First-principles data

tetragonal ZrTi4Ru5 in P4/mmm was studied in DFT (r2SCAN) (remark: metallic, and in good metals electrons carry most of the heat), where its bulk/shear modulus ratio equals 2.06, its longitudinal wave speed cL equals 6.44 km/s, its speed of sound (transverse waves) equals 3.50 km/s, its mean sound velocity vm equals 3.90 km/s, its T_Debye equals 471 K and its κph,min equals 1.2 W m-1 K-1.

Within DFT (r2SCAN), Y2CoRuZn in Imm2 is found to have a log-log slope of magnetic moment versus volume of 1.77 and a K of 94.7 GPa.

LaCuGa in Pnma was studied in DFT (r2SCAN), where its reflectance at a wavelength of 450 nm equals 60 %, its reflectance at a wavelength of 550 nm equals 56 %, its reflectance at a wavelength of 633 nm equals 55 % and its reflectance at a wavelength of 650 nm equals 56 %.

Within r2SCAN+rVV10, hexagonal Pr3TiSb5 in P63/mcm is found to have a praseodymium 5d density of states at the Fermi energy per eV per praseodymium atom of 0.26, a titanium 3d density of states at the Fermi energy per eV per titanium atom of 0.62, an antimony 5s density of states at the Fermi energy per eV per antimony atom of 0.010 and an antimony 5p density of states at the Fermi energy per eV per antimony atom of 0.32.

Within DFT (r2SCAN), monoclinic Ga(SO4)F in C2/c is found to have a 11 component of the elastic stiffness tensor in Voigt notation of 230 GPa, a 12 component of the elastic stiffness tensor in Voigt notation of 46.7 GPa, a 13 component of the elastic stiffness tensor in Voigt notation of 83.2 GPa, a 22 component of the elastic stiffness tensor in Voigt notation of 84.5 GPa, a 23 component of the elastic stiffness tensor in Voigt notation of 30.1 GPa and a 33 component of the elastic stiffness tensor in Voigt notation of 184 GPa.

Within DFT (r2SCAN), hexagonal EuHg3 in P63/mmc is found to have a europium 5d density of states at the Fermi energy per eV per europium atom of 0.96, a europium 4f density of states at the Fermi energy per eV per europium atom of 0.28 and a mercury 5d density of states at the Fermi energy per eV per mercury atom of 0.013.

hexagonal NaSrBi in P-62m was studied in r2SCAN + spin-orbit coupling, where its valence-band spin splitting equals 0.00 meV and its spin-splitting energy ΔE (CB) equals 0.00 meV.

orthorhombic Y3RhPt2InGe2 in Amm2 was studied in DFT (r2SCAN), where its Vzz at the Ge nucleus equals 2.28 ×10²¹ V/m², its EFG asymmetry parameter η at the Ge site equals 0.95, its Ge quadrupolar coupling constant CQ (absolute value) equals 10.8 MHz and its frequency of the uppermost Ge NQR line equals 1.66 MHz.

Within r2SCAN+rVV10, monoclinic C14H8CdN4O4 in P21/c is found to have a calculated energy band gap of 3.62 eV.

Within r2SCAN+rVV10, monoclinic Cs2Au2UTe4 in C2/m is found to have a cesium 5p occupation number per atom of 6.0, a Cs 5p-band center vs. EF (occupied states) of -9.00 eV, a gold 5d occupation number per atom of 9.7, an Au 5d-band center vs. EF (occupied states) of -4.32 eV, a uranium 6d occupation number per atom of 2.5 and a uranium 5f occupation number per atom of 3.0.

Rb2ZrF6 in Cmcm was studied in DFT (r2SCAN), where its average Bader volume of Rb equals 23.6 Å3, its average Bader volume of Zr equals 9.4 Å3 and its average Bader volume of F equals 14.3 Å3.

Within DFT (r2SCAN), monoclinic Sr2TiO(AsO4)2 in Cc is found to have a 46 component of the elastic stiffness tensor in Voigt notation of -2.3 GPa.

trigonal RhPdBi2 in P-3m1 was studied in DFT (r2SCAN), where its atomic volume equals 21.9 Å^3/atom.

trigonal Cs2RbBi2Br9 in P321 was studied in r2SCAN+rVV10, where its average Bader volume of Cs equals 40.6 Å3, its average Bader volume of Rb equals 32.8 Å3, its average Bader volume of Bi equals 21.6 Å3 and its average Bader volume of Br equals 40.9 Å3.

Within DFT (r2SCAN), tetragonal Sr2In7Ge in P-4m2 is found to have an ε″ (interband, 0.5 eV) of 42, an ε″ (interband, 0.75 eV) of 35, an ε″ (interband, 1 eV) of 30, an ε″ (interband, 1.25 eV) of 20, an ε″ (interband, 1.5 eV) of 28 and an ε″ (interband, 2 eV) of 23.

Within DFT (r2SCAN), triclinic Pd5Pt5Au2 in P-1 is found to have a site-projected magnetic moment of Au of 0.05 μB.